First-principles data

r²SCAN+rVV10 predicts that triclinic C6H7N5O4S [P-1, triclinic] has a C 2p orbital occupancy per atom of 2.7, a normalized first moment of the occupied C 2p projected density of states about the VBM of -4.67 eV, a H 1s orbital occupancy per atom of 0.6, a normalized first moment of the occupied H 1s projected density of states about the VBM of -6.26 eV, an O 2p orbital occupancy per atom of 4.9 and a normalized first moment of the occupied O 2p projected density of states about the VBM of -2.66 eV. r²SCAN+U predicts that Mn3Cr3Ti2O16 [P1] has a Curie temperature (Tc) of 61 K, a mean-field ordering temperature of 184 K, an asymptotic Curie temperature of 160 K and a spin-wave bandwidth of 68 meV. r²SCAN+U shifted to the HSE06 gap predicts that γ-LiFeO2 has an ordinary refractive index at 589 nm of 2.32 and an index of refraction for c-polarized light (589 nm) of 2.19. In experiments on LiFeO2 (phase not stated), the refractive index is 2.14 (at 589 nm). DFT (r2SCAN) gives Ti2RuPt [Cmcm] an Im ε_inter at ħω = 3 eV of 27 and an Im ε_inter at ħω = 5 eV of 11.